Simulation summary

B2GP-PLYP-D3(BJ)//ωB97X-D3(BJ) gives the gas-phase dissociative ionization e⁻ + W(NtBu)2(NMe2) → W(NtBu)(NMe2) + NtBu⁺ (rearranged) + 2 e⁻ (remark: not checked against measurements; a ground state's spin is unsure) a thermochemical onset at 0 K of 12.22 eV.
ωB97M-V//ωB97X-D3(BJ) gives the gas-phase dissociative ionization e⁻ + InMe2(PH3) → InMe(PH3)⁺ + CH3 + 2 e⁻ (remark: not checked against measurements) a thermochemical onset at 0 K of 8.05 eV.
ωB97M-V//ωB97X-D3(BJ) predicts that dissociative electron attachment to gas-phase CHFClBr yielding Br⁻ and CHFCl (remark: not checked against measurements) has a thermochemical onset at 0 K of -0.53 eV.
B2GP-PLYP-D3(BJ)//ωB97X-D3(BJ) gives the gas-phase dissociative electron attachment e⁻ + V(OiPr)2 → V(OiPr) + OiPr⁻ (remark: not checked against measurements) a thermochemical onset at 0 K of 3.26 eV.
ωB97M-V//ωB97X-D3(BJ) gives the gas-phase ion-pair formation e⁻ + Rh(OMe)2 → Rh(OMe)⁺ (rearranged) + OCH3⁻ + e⁻ (remark: not checked against measurements) a thermochemical onset at 0 K of 8.45 eV.
B2GP-PLYP-D3(BJ)//ωB97X-D3(BJ) predicts that the gas-phase ion-pair formation e⁻ + guan → (CH3)2CHNC(N(CH3)2)NC(CH3)2⁺ + H⁻ + e⁻ (parent molecule: the neutral radical of the N,N'-diisopropyl-2-dimethylamidoguanidinato ligand) (remark: not checked against measurements) has a thermochemical onset at 0 K of 7.63 eV.
B2GP-PLYP-D3(BJ)//ωB97X-D3(BJ) predicts that dissociative electron capture by gaseous C3F3 to give CFCCF⁻ and atomic fluorine (parent molecule: trifluoropropargyl radical) (remark: not checked against measurements) has a thermochemical onset at 0 K of 2.94 eV.
B2GP-PLYP-D3(BJ)//ωB97X-D3(BJ) gives the gas-phase dissociative ionization e⁻ + HfH(NMe2)2 → Hf(NMe2)2⁺ + H + 2 e⁻ (remark: not checked against measurements) a thermochemical onset at 0 K of 8.62 eV.
CCSD(T)//ωB97X-D3(BJ) predicts that dissociative electron attachment to gas-phase SiFBrI yielding F⁻ and SiBrI (remark: not checked against measurements) has a thermochemical onset at 0 K of 1.32 eV.
r2SCAN-D4//ωB97X-D3(BJ) predicts that the gas-phase dissociative electron attachment e⁻ + Si(NEtMe)(OMe)2 → Si(NEtMe)(OMe) + OCH3⁻ (remark: not checked against measurements) has a thermochemical onset at 0 K of 1.42 eV.
B2GP-PLYP-D3(BJ)//ωB97X-D3(BJ) gives the gas-phase dissociative ionization e⁻ + GaClBr2 → GaBr2 + Cl⁺ + 2 e⁻ (remark: not checked against measurements) a thermochemical onset at 0 K of 16.91 eV.
CCSD(T)//ωB97X-D3(BJ) predicts that the gas-phase dissociative electron attachment e⁻ + InH(OMe) → In(OMe)⁻ + H (remark: not checked against measurements) has a thermochemical onset at 0 K of 0.67 eV.
PBE0-D3(BJ)//ωB97X-D3(BJ) gives the gas-phase dissociative ionization e⁻ + InMe2(iBu) → InMe(iBu)⁺ + CH3 + 2 e⁻ (remark: not checked against measurements) a thermochemical onset at 0 K of 8.13 eV.
B2GP-PLYP-D3(BJ)//ωB97X-D3(BJ) predicts that dissociative electron capture by gaseous MoFCl to give MoF⁻ and atomic chlorine (remark: not checked against measurements; a ground state's spin is unsure) has a thermochemical onset at 0 K of 3.31 eV.
CCSD(T)//ωB97X-D3(BJ) predicts that the gas-phase dissociative ionization e⁻ + Mo(OH) → Mo⁺ + OH + 2 e⁻ (remark: not checked against measurements) has a thermochemical onset at 0 K of 10.66 eV.
CCSD(T)//ωB97X-D3(BJ) gives the gas-phase dissociative electron attachment e⁻ + SiEt → Si + C2H5⁻ (remark: not checked against measurements) a thermochemical onset at 0 K of 3.00 eV.